Simulation summary

- Al2GeS in I-42d: r2SCAN absorption length at 30.4 nm (TDDFT) 161.8 nm, absorption length at 58.4 nm (TDDFT) 50.4 nm, 30.4 nm reflectivity calculated with time-dependent DFT 0.13 %, 58.4 nm reflectivity calculated with time-dependent DFT 3.4 %
- GaMo4Te4Se4 in F-43m: r2SCAN absorption length at 30.4 nm (TDDFT) 20.4 nm, absorption length at 58.4 nm (TDDFT) 16.5 nm, 30.4 nm reflectivity calculated with time-dependent DFT 0.36 %, 58.4 nm reflectivity calculated with time-dependent DFT 10.0 %
- CaC6 in P63/mmc: r2SCAN absorption length at 30.4 nm (TDDFT) 20.0 nm, absorption length at 58.4 nm (TDDFT) 7.3 nm, 30.4 nm reflectivity calculated with time-dependent DFT 2.42 %, 58.4 nm reflectivity calculated with time-dependent DFT 16.4 %
- HfTiC2 in R-3m: r2SCAN absorption length at 30.4 nm (TDDFT) 10.9 nm, absorption length at 58.4 nm (TDDFT) 7.1 nm, 30.4 nm reflectivity calculated with time-dependent DFT 1.21 %, 58.4 nm reflectivity calculated with time-dependent DFT 29.6 %
- cubic lithium sulphide: r2SCAN absorption length at 30.4 nm (TDDFT) 627.8 nm, absorption length at 58.4 nm (TDDFT) 25.6 nm, 30.4 nm reflectivity calculated with time-dependent DFT 0.09 %, 58.4 nm reflectivity calculated with time-dependent DFT 5.1 %
- Sc6MgIr5 in Immm: r2SCAN absorption length at 30.4 nm (TDDFT) 7.9 nm, absorption length at 58.4 nm (TDDFT) 11.0 nm, 30.4 nm reflectivity calculated with time-dependent DFT 3.59 %, 58.4 nm reflectivity calculated with time-dependent DFT 7.6 %, α⁻¹(30.4 nm)/α⁻¹(58.4 nm) 0.72
- CaTcO3 in Pnma: r2SCAN absorption length at 30.4 nm (TDDFT) 10.9 nm, absorption length at 58.4 nm (TDDFT) 7.9 nm, 30.4 nm reflectivity calculated with time-dependent DFT 2.34 %, 58.4 nm reflectivity calculated with time-dependent DFT 7.8 %
- EuRhIn2 in Cmcm: r2SCAN absorption length at 30.4 nm (TDDFT) 14.2 nm, absorption length at 58.4 nm (TDDFT) 16.4 nm, 30.4 nm reflectivity calculated with time-dependent DFT 0.95 %, 58.4 nm reflectivity calculated with time-dependent DFT 1.96 %
- CaAuAs in P63/mmc: r2SCAN absorption length at 30.4 nm (TDDFT) 16.2 nm, absorption length at 58.4 nm (TDDFT) 20.1 nm, 30.4 nm reflectivity calculated with time-dependent DFT 1.11 %, 58.4 nm reflectivity calculated with time-dependent DFT 2.5 %
- vanadium(IV) oxide(B) in C2/m: r2SCAN absorption length at 30.4 nm (TDDFT) 18.1 nm, absorption length at 58.4 nm (TDDFT) 8.9 nm, 30.4 nm reflectivity calculated with time-dependent DFT 0.50 %, 58.4 nm reflectivity calculated with time-dependent DFT 6.3 %
- D019 Fe3Sn: r2SCAN absorption length at 30.4 nm (TDDFT) 17.5 nm, absorption length at 58.4 nm (TDDFT) 13.5 nm, 30.4 nm reflectivity calculated with time-dependent DFT 0.59 %, 58.4 nm reflectivity calculated with time-dependent DFT 6.3 %
- Ir7Zn5B3 in Pmma: r2SCAN absorption length at 30.4 nm (TDDFT) 12.7 nm, absorption length at 58.4 nm (TDDFT) 6.3 nm, 30.4 nm reflectivity calculated with time-dependent DFT 1.86 %, 58.4 nm reflectivity calculated with time-dependent DFT 19.6 %
- ZrMnSi2 in Immm: r2SCAN absorption length at 30.4 nm (TDDFT) 14.8 nm, absorption length at 58.4 nm (TDDFT) 28.6 nm, 30.4 nm reflectivity calculated with time-dependent DFT 1.22 %, 58.4 nm reflectivity calculated with time-dependent DFT 12.5 %
- NpNiRu in Imma: r2SCAN absorption length at 30.4 nm (TDDFT) 15.0 nm, absorption length at 58.4 nm (TDDFT) 6.4 nm, 30.4 nm reflectivity calculated with time-dependent DFT 1.86 %, 58.4 nm reflectivity calculated with time-dependent DFT 10.9 %
- DyIr2Si2 in P4/nmm: r2SCAN absorption length at 30.4 nm (TDDFT) 14.3 nm, absorption length at 58.4 nm (TDDFT) 11.6 nm, 30.4 nm reflectivity calculated with time-dependent DFT 2.12 %, 58.4 nm reflectivity calculated with time-dependent DFT 14.5 %
- PtSi3P2 in P1: r2SCAN absorption length at 30.4 nm (TDDFT) 48.8 nm, absorption length at 58.4 nm (TDDFT) 20.7 nm, 30.4 nm reflectivity calculated with time-dependent DFT 0.40 %, 58.4 nm reflectivity calculated with time-dependent DFT 14.0 %, α⁻¹(30.4 nm)/α⁻¹(58.4 nm) 2.4
- Ca2Ir3O8 in R-3m: r2SCAN absorption length at 30.4 nm (TDDFT) 12.4 nm, absorption length at 58.4 nm (TDDFT) 7.9 nm, 30.4 nm reflectivity calculated with time-dependent DFT 2.9 %, 58.4 nm reflectivity calculated with time-dependent DFT 7.9 %
- TiPt5P in P4/mmm: r2SCAN absorption length at 30.4 nm (TDDFT) 8.9 nm, absorption length at 58.4 nm (TDDFT) 5.3 nm, 30.4 nm reflectivity calculated with time-dependent DFT 2.67 %, 58.4 nm reflectivity calculated with time-dependent DFT 20.5 %
- AlTi4N3 in P63/mmc: r2SCAN absorption length at 30.4 nm (TDDFT) 11.5 nm, absorption length at 58.4 nm (TDDFT) 8.7 nm, 30.4 nm reflectivity calculated with time-dependent DFT 1.11 %, 58.4 nm reflectivity calculated with time-dependent DFT 10.5 %
- GdCo3B2 in P6/mmm: r2SCAN absorption length at 30.4 nm (TDDFT) 16.1 nm, absorption length at 58.4 nm (TDDFT) 7.9 nm, 30.4 nm reflectivity calculated with time-dependent DFT 1.98 %, 58.4 nm reflectivity calculated with time-dependent DFT 11.1 %
- MnFeGa2 in P4/mmm: r2SCAN absorption length at 30.4 nm (TDDFT) 25.8 nm, absorption length at 58.4 nm (TDDFT) 15.5 nm, 30.4 nm reflectivity calculated with time-dependent DFT 0.31 %, 58.4 nm reflectivity calculated with time-dependent DFT 5.5 %
- Ra2MnS3 in Pnma: r2SCAN absorption length at 30.4 nm (TDDFT) 116.8 nm, absorption length at 58.4 nm (TDDFT) 8.9 nm, 30.4 nm reflectivity calculated with time-dependent DFT 0.24 %, 58.4 nm reflectivity calculated with time-dependent DFT 13.9 %
- orthorhombic nickel monogermanide in Pnma: r2SCAN absorption length at 30.4 nm (TDDFT) 25.3 nm, absorption length at 58.4 nm (TDDFT) 15.1 nm, 30.4 nm reflectivity calculated with time-dependent DFT 0.38 %, 58.4 nm reflectivity calculated with time-dependent DFT 10.3 %
- AlSiP3 in Pnma: r2SCAN absorption length at 30.4 nm (TDDFT) 280.7 nm, absorption length at 58.4 nm (TDDFT) 38.8 nm, 30.4 nm reflectivity calculated with time-dependent DFT 0.26 %, 58.4 nm reflectivity calculated with time-dependent DFT 11.6 %, α⁻¹(30.4 nm)/α⁻¹(58.4 nm) 7.2
- SrCoRuO5 in C2/c: r2SCAN absorption length at 30.4 nm (TDDFT) 15.4 nm, absorption length at 58.4 nm (TDDFT) 9.2 nm, 30.4 nm reflectivity calculated with time-dependent DFT 1.39 %, 58.4 nm reflectivity calculated with time-dependent DFT 5.81 %
- SrVSe3 in P21: r2SCAN absorption length at 30.4 nm (TDDFT) 56.4 nm, absorption length at 58.4 nm (TDDFT) 19.6 nm, 30.4 nm reflectivity calculated with time-dependent DFT 0.31 %, 58.4 nm reflectivity calculated with time-dependent DFT 3.7 %
- U2Ru3P in R-3m: r2SCAN absorption length at 30.4 nm (TDDFT) 16.1 nm, absorption length at 58.4 nm (TDDFT) 6.0 nm, 30.4 nm reflectivity calculated with time-dependent DFT 2.02 %, 58.4 nm reflectivity calculated with time-dependent DFT 15.9 %
- GdPd2Al3 in P6/mmm: r2SCAN absorption length at 30.4 nm (TDDFT) 17.9 nm, absorption length at 58.4 nm (TDDFT) 21.0 nm, 30.4 nm reflectivity calculated with time-dependent DFT 0.90 %, 58.4 nm reflectivity calculated with time-dependent DFT 2.5 %
- CaIr3B2 in P6/mmm: r2SCAN absorption length at 30.4 nm (TDDFT) 14.2 nm, absorption length at 58.4 nm (TDDFT) 5.8 nm, 30.4 nm reflectivity calculated with time-dependent DFT 2.26 %, 58.4 nm reflectivity calculated with time-dependent DFT 20.0 %
- NiV4S8 in C2/m: r2SCAN absorption length at 30.4 nm (TDDFT) 64.6 nm, absorption length at 58.4 nm (TDDFT) 9.2 nm, 30.4 nm reflectivity calculated with time-dependent DFT 0.16 %, 58.4 nm reflectivity calculated with time-dependent DFT 27.8 %
- double perovskite Sr2YIrO6 in P21/c: r2SCAN absorption length at 30.4 nm (TDDFT) 13.7 nm, absorption length at 58.4 nm (TDDFT) 10.9 nm, 30.4 nm reflectivity calculated with time-dependent DFT 2.7 %, 58.4 nm reflectivity calculated with time-dependent DFT 4.2 %
- BaRhSn in P21/c: r2SCAN absorption length at 30.4 nm (TDDFT) 24.5 nm, absorption length at 58.4 nm (TDDFT) 9.1 nm, 30.4 nm reflectivity calculated with time-dependent DFT 0.44 %, 58.4 nm reflectivity calculated with time-dependent DFT 6.5 %